Calculated properties

Task: estimate the LAK on r2SCAN geometries result for a Zn atom (neighbours O at 1.91, 1.99, 2.04 and 2.15 Å; H at 1.71 Å; nearest metal Ga at 2.98 Å; 1.71 Å from the defect) at interstitial H (charge 0; as H on metal; nearest metals Zn at 1.7 Å, Zn at 1.9 Å, Zn at 2.7 Å, In at 2.8 Å and Zn at 2.8 Å) in amorphous multicomponent oxide with In, Ga and Zn cations in a mole ratio of 1:3:2 (remark: a learned potential made the glass; this form is never the stable one in HSE06).
Answer: s contribution to the local spin moment in the PAW sphere -0.001 electrons, p-electron spin moment of the atom within its PAW sphere 0.001 electrons and net spin of d character in the atom's projector augmented-wave sphere 0.086 electrons

Task: estimate the rev-vdW-DF2 result for WO2I adsorbed on W(110) (remark: some starts fell apart, so it may be short-lived).
Answer: change in zero-point energy upon adsorption 0.02 eV, net atoms-in-molecules (AIM) charge of the adsorbate -1.36 e, adsorption-induced work function shift Δφ for a surface area of 1.14 nm² per adsorbate -0.30 eV and harmonic ν_max of the adsorbate 701 1/cm

Task: estimate the HSE result for a Mg-site vacancy in MgO (ground-state configuration in each charge state) (remark: the supercell may bias an open shell's anisotropy; not checked against measurements).
Answer: lowest eigenvalue of the elastic dipole tensor in charge state 0 (positive for lattice expansion) 0.3 eV, intermediate principal elastic dipole component, charge 0 (sign convention: positive = expansive) 3.5 eV and highest principal component of the elastic dipole tensor, P_max (charge state 0, positive for expansion of the host) 3.5 eV

Q: What does r²SCAN give for Sb on Cu's site at the top of the slip by 1/6[11-2] on (111) in Cu [Fm-3m] (remark: not checked against measurements)?
A: The segregation energy at the site closest to the fault plane (negative = bound) is -0.172 eV and the Δγ per 1% of sites (dilute random solution estimate) is -9.9 mJ/m².

Task: estimate the RPBE ΔSCF on r2SCAN+rVV10 geometries result for a C atom (bonded to 3 H and N; one of 4 alike) of intact adsorbed SiMe2(NMe2)2 on bare Ru(0001) (coverage 0.99 per nm²) (remark: its lab check passed, but had no case like this).
Answer: C 1s XPS peak position on a Fermi-referenced binding-energy scale calibrated with one measured line 285.69 eV

Task: estimate the PBEsol on rescaled r2SCAN geometries result for a free-standing [100] nanowire (d = 1.29 nm) of NiAl [No. 221] (periodic Al16Ni16 cell of 32 atoms, current parallel to the wire, at 300 K) (remark: not checked against measurements).
Answer: ballistic conductance for a Fermi level shift of -0.2 eV 16.9 G₀, ballistic conductance for a Fermi level shift of -0.1 eV 16.6 G₀, ballistic conductance for a Fermi level shift of +0.1 eV 13.7 G₀ and ballistic conductance for a Fermi level shift of +0.2 eV 13.3 G₀

Q: What does PBE0-D3(BJ)//ωB97X-D3(BJ) give for the gas-phase ion-pair formation e⁻ + POBr → PBr⁺ + O⁻ + e⁻ (remark: not checked against measurements)?
A: The thermodynamic threshold (T = 0 K) is 13.89 eV.

Q: What does transition-state theory on optB88-vdW//r2SCAN+rVV10 give for the reaction MoCl5 → MoCl5* (between the inhibitors) at a full inhibitor layer of acetylacetone (enol) (bound by Hacac → C5H7O2* + ½ H2; 2.7 per nm²) on bare Co(0001) slab (lateral cell area 1.47 nm², under 10 Pa of gas) (remark: not checked against measurements; each molecule is taken to wait as the bound ion; from a constrained structure, not a true saddle; the adsorbed precursor is ionized, so this holds only at about one per cell; the inhibitors move aside, over an unknown barrier; the top may be a constrained point on the way into the layer; with estimated vibrations)?
A: The E_a(from adsorbed state, 400 °C) in the Arrhenius rate law is 2.13 eV, the log10(k/s⁻¹) from the adsorbed state at 400 °C is -3.4 and the log10 of forward reaction events per site per second at 400 °C, disregarding the reverse reaction is -4.6.